Q: What does r2SCAN+U give for quadruple perovskite YCu₃Mn₄O₁₂?
A: The small-sphere absorption in water over the 400–700 nm range is 9.9 μm²/μm³ and the small-sphere absorption in water over the 700–1350 nm range is 4.2 μm²/μm³.

Q: What does DFT (r2SCAN) give for Al2 In1 N3 [Cc, #9]?
A: The distance between the nearest aluminum and nitrogen atoms is 1.87 angstrom and the distance between the nearest indium and nitrogen atoms is 2.13 angstrom.

Task: estimate the DFT (r2SCAN) result for CaMg2MnS4 [I4/mmm].
Answer: in-plane (ab) electron effective mass 0.61 m_e and c-axis electron effective mass 1.1 m_e

Q: What does DFT (r2SCAN) give for Ag1 Al4 Ga3 La2 [P4̄m2, #115]?
A: The real relative permittivity (n² − k²) at 633 nm is -1.8 and the imaginary part of the dielectric constant at a wavelength of 633 nm is 29.

Q: What does DFT (r2SCAN) give for Ga1 Mn6 Sc1 Sn5 [P6̄m2, #187]?
A: The log-log slope of magnetic moment versus volume is 0.95 and the B is 66.0 GPa.

Task: estimate the DFT (r2SCAN) result for Zr5AlSn3 [P63/mcm].
Answer: Vzz(Al) 0.67 ×10²¹ V/m², electric field gradient asymmetry η at the aluminum nucleus 0.00, modulus of the aluminum nuclear quadrupole coupling e²Qq/h 2.36 MHz, maximum aluminum nuclear quadrupole resonance (NQR) frequency 0.708 MHz, Vzz(Sn) -9.17 ×10²¹ V/m² and electric field gradient asymmetry η at the tin nucleus 0.52

Task: estimate the r2SCAN+U result for Bi2MnIrO8 [Cmmm].
Answer: number of 6s electrons per bismuth atom in filled states 1.4, centroid of the occupied Bi 6s PDOS (EF = 0) -9.34 eV, number of 6p electrons per bismuth atom in filled states 1.1, centroid of the occupied Bi 6p PDOS (EF = 0) -5.50 eV, number of 3d electrons per manganese atom in filled states 4.9 and centroid of the occupied Mn 3d PDOS (EF = 0) -3.98 eV

Q: What does r2SCAN+rVV10 give for Bi1 Ga2 Sb1 [I4̄2d, #122]?
A: The bulk-to-shear modulus ratio is 1.67, the longitudinal speed of sound is 3.71 km s⁻¹, the transverse sound velocity is 2.14 km s⁻¹, the average sound velocity is 2.37 km s⁻¹, the Debye temperature θD is 228 K and the minimum lattice contribution to the thermal conductivity is 0.46 W m-1 K-1.

Q: What does r2SCAN+rVV10 give for Na3 Pu2 Te6 Y1 [C2/m, #12]?
A: The average Na Bader charge is 0.85 e, the average Y Bader charge is 1.88 e, the average Pu Bader charge is 1.61 e and the average Te Bader charge is -1.28 e.

Task: estimate the DFT (r2SCAN) result for Cr1 Ru1 Ta2 [P4/mmm, #123].
Answer: volume per atom 15.2 A^3/atom

Q: What does DFT (r2SCAN) give for Ag2 Ca1 O6 Se2 [C2/m, #12]?
A: The ∂Eg/∂p is 74.7 meV/GPa, the theoretical bandgap volume deformation potential αV is -4.31 eV, the theoretical logarithmic volume derivative of the minimum direct bandgap is -4.81 eV and the B is 57.7 GPa.

Task: estimate the DFT (r2SCAN) result for BaMgP2O7 [P21/c].
Answer: electron DOS effective mass 0.52 m_e, 300 K effective density of conduction-band states NC 9.4e+18 cm⁻³, E_CB2 − E_CB1 0.92 eV, mh 16 m_e, mdh* 11 m_e and effective density of states for holes at T = 300 K 9.5e+20 cm⁻³